{"formula": "Al solute at the fcc Ir Σ3 (111)[1-10] STGB (coherent twin)", "case": "substitutional at Ir site, 5.21 solute atoms/nm²", "xc": "r2SCAN", "nearest-neighbor Al-Ir distance (shortest) [Å]": 2.69, "aluminum solute charge by Bader partitioning [e]": 2.31, "additional expansion perpendicular to the boundary plane vs. the clean boundary [Å]": -0.03}
{"formula": "one added water molecule (whole or as two hydroxyls) in amorphous In-Zn oxide (In:Zn = 1:2)", "case": "charge 0, as two hydroxyls, with O bonded to Zn at 2.02 Å, In at 2.15 Å, In at 2.26 Å, and O bonded to Zn at 2.01 Å, Zn at 2.04 Å, In at 2.16 Å", "xc": "r2SCAN", "remark": "a learned potential made the glass", "highest harmonic vibrational frequency of the defect atoms (host fixed) [cm-1]": 3468, "average Bader charge of those O atoms [e]": -1.28}
{"formula": "CH2NH2 on the Si-terminated (111) surface of NiSi2", "xc": "rev-vdW-DF2", "shortest interfacial C–Si bond, adsorbate C to surface Si [Å]": 1.95, "carbon–hydrogen bond length in the adsorbate [Å]": 1.10, "carbon–nitrogen bond length in the adsorbate [Å]": 1.44, "nitrogen–hydrogen bond length in the adsorbate [Å]": 1.02}
{"formula": "66° asymmetrical (3 -2 5)/(-4 -1 5) grain boundary of NiSi (MnP structure)", "xc": "r2SCAN", "remark": "a lower structure may exist; may depend on the cell's size", "distance from the center of the largest interstitial hole to the nearest nucleus [Å]": 2.19}
{"formula": "amorphous InGaZnO4 (a-InGaZnO4)", "case": "O atom (bonded to 1 In and 3 Zn at 1.95 to 2.08 Å), melt-quench model no. 5, without defects", "xc": "r2SCAN with semicore states", "remark": "such values missed their lab check; a learned potential made the glass; the sign means little, as η is near 1", "¹⁷O quadrupole coupling constant (C_Q) [MHz]": 2.23}
{"formula": "Sb diffusion along the Σ5 (310)[001] symmetric tilt grain boundary in fcc Cu", "xc": "r2SCAN", "remark": "this method missed its lab check; may depend on the cell's width", "activation energy in the easiest direction minus the bulk value [eV]": -0.27, "activation energy of the triple product sδD_gb minus that of bulk diffusion (easiest direction) [eV]": -1.27}
{"formula": "amorphous TiO2 with 4.1 OH per 100 Å² of surface", "case": "reaction [C2H5O]* + Ru(EtCp)2 → EtCp* + [C2H5O]Ru(EtCp) (Ru(EtCp)2 = bis(ethylcyclopentadienyl)ruthenium) at a full inhibitor layer of ethanol (bound by EtOH + OH* → C2H5O* + H2O; 4.1 per nm²), less one molecule per cell,, 1.46 nm² periodic slab, gas held at 10 Pa", "xc": "transition-state theory on rev-vdW-DF2//r2SCAN+rVV10", "remark": "not checked against measurements; from a constrained structure, not a true saddle; one patch of a glass that a learned potential made; the constraint may raise the top; the products lie above the transition state; the separated products may be too high; with estimated vibrations", "log10 of the site-normalized net reaction rate in s⁻¹ at 150 °C, with competing channels neglected": -25.9, "log10 of the site-normalized net reaction rate in s⁻¹ at 250 °C, with competing channels neglected": -21.3, "log10 of the site-normalized net reaction rate in s⁻¹ at 350 °C, with competing channels neglected": -18.1}
{"formula": "polar orthorhombic (Pca21) HfO2 with Er on 6.25% of the cation sites and compensating vacancies on 1.56% of the O sites", "case": "(111) film at +2% biaxial strain, one quasi-random Hf30Er2O63 cell, single domain, axis 1 the long one and 3 along the polarization as counted from fluorite", "xc": "PBEsol", "remark": "not checked against measurements", "effective piezoelectric coefficient d33,f of a clamped film along the film normal [pm/V]": 0.29}
{"formula": "the gas-phase dissociation SnEt2Cl2 → SnEt2Cl + Cl", "xc": "PBE0-D3(BJ)//ωB97X-D3(BJ)", "remark": "not checked against measurements", "bond dissociation energy at 0 K [eV]": 4.02}
{"formula": "gas-phase reaction TeCl(SH) → TeCl + SH", "xc": "a collision-limit estimate on PBE0-D3(BJ)", "remark": "not checked against measurements; spin-orbit coupling is treated only roughly", "log10(k∞,max/s⁻¹) at 200 °C": -8.3, "log10(k∞,max/s⁻¹) at 300 °C": -4.0, "log10(k∞,max/s⁻¹) at 400 °C": -1.0}
{"formula": "amorphous 10:1:1 indium-gallium-zinc oxide", "case": "In atom (with a share of the trapped electrons; neighbours O at 2.07, 2.11 and 2.13 Å; nearest metal In at 3.17 Å; 3.86 Å from the defect) at an O vacancy holding one H (charge -1; as H on metal; the missing O was bonded to 3 In; nearest metals In at 2.1 Å, In at 2.1 Å, In at 3.1 Å, In at 3.6 Å and Ga at 3.7 Å)", "xc": "LAK ΔSCF on r2SCAN geometries", "remark": "not checked against measurements; a learned potential made the glass; it may ionize in a larger cell; metals trap two of the electrons, and in HSE06 such forms are almost never as stable as charge +1; includes a lasting rearrangement of the glass; without the cell's charged background, about 0.2 eV higher per unit of positive charge", "indium 3d core-level binding energy minus its mean value in the film without defects [eV]": -1.10}
{"formula": "clean monoclinic HfO2(-111) surface", "case": "Cl atom (bonded to Hf of the surface) of the adsorbed product of the step SiMe3Cl → SiMe3* + Cl*, θ = 0.76 nm⁻²", "xc": "r2SCAN ΔSCF on r2SCAN+rVV10 geometries", "remark": "not checked against measurements; the product may have lower forms", "Cl 2p3/2 core-electron binding energy (CEBE) shift referenced to Cl attached to Si in an isolated Si(CH3)3Cl molecule [eV]": -2.59, "initial-state part of the Cl 2p3/2 shift (relative to Cl bonded to Si in gaseous SiMe3Cl) [eV]": -1.11, "final-state (screening) part of the Cl 2p3/2 shift (relative to Cl bonded to Si in gaseous SiMe3Cl) [eV]": -1.48}
{"formula": "Σ5 (210)[001] symmetric tilt coincidence-site-lattice boundary in CsCl-type RuAl with Cl occupying the Al site", "case": "solute coverage of one atom per 1.19 nm²", "xc": "PBEsol", "remark": "not checked against measurements", "segregation energy at the most stable site, relative to a substitutional site in bulk RuAl (negative = favorable segregation) [eV]": -1.13}
{"formula": "gas-phase addition of H2O to VOCl3 to form V(OH)2Cl3", "xc": "PW6B95-D3(BJ)//ωB97X-D3(BJ)", "remark": "not checked against measurements", "ΔH‡(298 K) relative to separated reactants on the singlet surface [kJ/mol]": 129.7}
{"formula": "hydroxylated low-cristobalite SiO2(101) with 4.9 non-geminal silanols per nm²", "case": "etch step (*CH2)2(*O)SiF + CH3F(g) → (*CH2)(*O)SiF2 + *CH2(CH3) (CH3F breaking the Si-C back bond; CH2 in place of two of the site's O neighbours), 1.63 nm^2 surface supercell", "xc": "transition-state theory on RPBE//r2SCAN+rVV10", "remark": "r2SCAN+rVV10 missed its lab check on barriers", "base-10 logarithm of the forward rate per unoccupied site in s⁻¹, from the gas at 1 Torr, 25 °C": -59.6, "base-10 logarithm of the forward rate per unoccupied site in s⁻¹, from the gas at 1 Torr, 250 °C": -33.2, "base-10 logarithm of the forward rate per unoccupied site in s⁻¹, from the gas at 1 Torr, 600 °C": -18.9, "log10 of the unimolecular rate constant in s⁻¹ at 25 °C, adsorbed state to transition state": -51.1}
{"formula": "gas-phase dissociation Ru(OMe)2⁺ → Ru(OMe)⁺ + OCH3", "xc": "ωB97M-V//ωB97X-D3(BJ)", "remark": "not checked against measurements; a ground state's spin is unsure", "ΔE_diss(0 K) [eV]": 2.91}
{"formula": "amorphous 2:2:1 indium-gallium-zinc oxide", "case": "Zn atom (neighbours O at 1.92, 1.94, 1.97 and 1.99 Å; nearest metal Ga at 3.16 Å; 2.46 Å from the defect) at interstitial H (charge +1; as a hydroxyl; nearest metals Zn at 2.5 Å, Zn at 2.7 Å, Ga at 2.8 Å, In at 2.8 Å and In at 2.9 Å)", "xc": "r2SCAN ΔSCF", "remark": "not checked against measurements; a learned potential made the glass; without the cell's charged background, about 0.2 eV higher per unit of positive charge", "zinc 2p core-level binding energy minus its mean value in the film without defects [eV]": -0.17}
{"formula": "gaseous NiPr2", "case": "name: diisopropylaminyl radical", "xc": "ωB97M-V//ωB97X-D3(BJ)", "N 2p weight in the excess-electron MO of the relaxed anion [%]": 77, "H 1s weight in the excess-electron MO of the relaxed anion [%]": 9, "C 2p weight in the excess-electron MO of the relaxed anion [%]": 8, "r_rms (added-electron orbital, anion at its optimized geometry) [Å]": 1.6}
{"formula": "hydroxylated m-ZrO2(-111) with 4.5 bridging OH/nm²", "case": "bis(ethylcyclopentadienyl)ruthenium adsorbed, simulation cell cross-section 1.33 nm²", "xc": "transition-state theory on rev-vdW-DF2//r2SCAN+rVV10", "remark": "not checked against measurements", "Arrhenius E_des for intact molecular desorption at 250 °C [eV]": 0.76, "log10(k_des/s⁻¹) for molecular desorption at 150 °C": 8.7, "log10(k_des/s⁻¹) for molecular desorption at 250 °C": 10.5, "log10(k_des/s⁻¹) for molecular desorption at 350 °C": 11.6, "log10(k_des/s⁻¹) for molecular desorption at 450 °C": 12.4}
{"formula": "substrate-free Hf0.5Zr0.5O2 film 6 cation layers thick, cut parallel to the (100) plane of the monoclinic P21/c crystal", "case": "2 H2O adsorbed on each side of the slab per 27 Å² cell, alternating Hf and Zr cation planes", "xc": "r2SCAN+rVV10", "remark": "not checked against measurements", "cation sublattice layer spacing L1–L2 (L1 at the surface, both faces averaged) [Å]": 2.257, "cation sublattice layer spacing L2–L3 (L1 at the surface, both faces averaged) [Å]": 2.791, "cation sublattice layer spacing L3–L4 (L1 at the surface, both faces averaged) [Å]": 2.249}
{"formula": "β-Si3N4(0001) with 6.0 NH2/nm² and 6.0 NH/nm²", "case": "band of the antisymmetric N-H stretch of hydrogen-bonded NH2 bonded to Si (the lower in wavenumber of 2 such; 3 modes per cell) at the reacting site after the step N-MoF5* + N2H4 → N-MoF4(NHNH2)* + HF (earlier: MoF6 binds at N-H and loses F as HF; one surface proton had also moved), supercell cross-section 1.5 nm²", "xc": "r2SCAN+rVV10", "remark": "such values missed their lab check in r2SCAN+rVV10; the product may have lower forms; rough for a hydrogen-bonded group", "fundamental frequency in the Morse oscillator model [cm-1]": 3403}
{"formula": "gaseous Nb(SH)", "case": "name: (sulfanyl)niobium", "xc": "ωB97M-V//ωB97X-D3(BJ)", "remark": "a ground state's spin is unsure", "Nb 5s weight in the excess-electron MO of the relaxed anion [%]": 84, "contribution from outside the free atoms' occupied shells to the extra electron's orbital in the optimised anion [%]": 10, "r_rms (added-electron orbital, anion at its optimized geometry) [Å]": 2.7}
{"formula": "MgAl2O4 spinel", "sg": "Fd-3m", "case": "Hf on Al's site", "xc": "HSE06", "remark": "a lower state may be missing; a further charge may be stable; this method missed its lab check", "upper limit of the stable charge-state range [e]": 1, "minimum stable charge q_min [e]": -1}
{"formula": "A-type La2O3", "case": "La-site Fe, global-minimum configuration found for each charge state", "xc": "DD-r2SCAN", "remark": "the supercell may bias an open shell's anisotropy; not checked against measurements", "lowest principal elastic dipole moment at charge 0 (positive sign: defect expands the lattice) [eV]": -8.3, "median of the three elastic dipole tensor eigenvalues for the defect with charge 0 (positive when the crystal tends to expand) [eV]": -8.3, "highest principal component of the elastic dipole tensor, P_max (charge state 0, positive for expansion of the host) [eV]": 0.9}
{"formula": "adsorbate-free W (110) facet", "case": "F atom (bonded to 2 W of the surface) of reacted NF3 (split into N (on W) and 3 × F (on W)), θ = 0.88 nm⁻²", "xc": "PBEsol ΔSCF on r2SCAN+rVV10 geometries", "remark": "not checked against measurements; other products may be lower", "F 1s BE shift (after adding the work function of the surface without adsorbates, reference: F attached to N in NF3 vapor) [eV]": -5.43}
{"formula": "dissociative attachment of a free electron to SbOCl2 (gas phase, products SbCl2⁻ and O)", "xc": "r2SCAN-D4//ωB97X-D3(BJ)", "remark": "not checked against measurements; a ground state's spin is unsure", "thermochemical threshold at 0 K [eV]": 1.40}
{"formula": "reaction Ru(CH2CHCHCH2)(PhEt)* → Ru(CH2CHCHCH2)* + PhEt* on Ru(10-15)", "case": "PhEt: ethylbenzene", "xc": "harmonic transition-state theory on rev-vdW-DF2", "remark": "this method missed its lab check on barriers; the path may rise further; only an estimate, as no saddle converged", "log10 of the rate constant of the forward reaction in s⁻¹ at 200 °C": 11.3, "log10 of the rate constant of the forward reaction in s⁻¹ at 300 °C": 11.5, "log10 of the rate constant of the forward reaction in s⁻¹ at 400 °C": 11.6, "log10 of the reverse rate constant in s⁻¹ at 300 °C, per site at unit coverages": -1.9, "log10 of the reactive sticking probability at 300 °C": 0.0}
{"formula": "saddle point for the gas-phase IrF6 + HI → IrF5I + HF protonolysis reaction", "case": "quartet path, step 1 of 2", "xc": "ωB97X-D3(BJ)", "Ir–F distance (bond broken in the reaction) [Å]": 1.97, "Ir-F Mayer bond order (bond broken by the reaction)": 0.50, "H–I distance (bond broken in the reaction) [Å]": 1.61, "H-I Mayer bond order (bond broken by the reaction)": 0.95, "r_Ir–I (bond formed during the reaction) [Å]": 3.62, "Mayer bond order of the Ir–I bond formed in the reaction": 0.04}
{"formula": "saddle point for the gas-phase PtCl2(CO)2 + HCOOH → Pt(HCOO)Cl(CO)2 + HCl protonolysis reaction", "case": "via the spin-singlet route", "xc": "ωB97X-D3(BJ)", "bond-breaking Pt···Cl distance [Å]": 2.70, "order of the breaking platinum-chlorine bond from Mayer analysis": 0.35, "bond-breaking H···O distance [Å]": 1.05, "order of the breaking hydrogen-oxygen bond from Mayer analysis": 0.73, "forming Pt–O bond length [Å]": 2.13, "Mayer bond order of the forming Pt-O bond": 0.34}
{"formula": "interstitial B in a stack of amorphous HfO2 between TiN(001) electrodes with 5.2 extra O per nm²", "case": "2.4 Å from the outermost atomic plane of the electrode at interface 1, 8.6×10¹³ cm⁻²", "xc": "HSE06", "remark": "one site in one model", "number of electrons the electrode gains from the defect, from Bader analysis": 1.21, "Bader charge of the B atom [e]": 2.41}
{"formula": "solid Bi(Me)3", "case": "molecular solid, space group: P-1, formula units per primitive cell: 2", "xc": "r2SCAN-D4//rev-vdW-DF2", "remark": "the same calculation in rev-vdW-DF2 missed its lab check on differences between like compounds", "magnitude of the static lattice energy (vibrations neglected) [kJ/mol]": 46.9, "Δ_subH at 298 K [kJ/mol]": 42.6, "static sublimation energy (D4 dispersion term only) [kJ/mol]": 29.3}
{"formula": "amorphous 1:3:2 indium-gallium-zinc oxide", "case": "Ga atom (bonded to 4 O; 3.86 Å from the defect) at interstitial H (charge -1; as a hydroxyl; nearest metals Ga at 2.3 Å, Zn at 2.5 Å, Ga at 2.8 Å, Zn at 2.8 Å and Ga at 2.9 Å)", "xc": "r2SCAN", "remark": "not checked against measurements; a learned potential made the glass; metals trap two of the electrons, and in HSE06 such forms are almost never as stable as charge +1; without the cell's charged background, about 0.2 eV higher per unit of positive charge; with the core hole its sign may differ", "Ga 1s binding energy shift in the initial-state approximation, relative to the Ga mean in the pristine film [eV]": 0.07, "initial-state chemical shift of the Ga 1s XPS binding energy from the same atom's defect-free value [eV]": 0.09}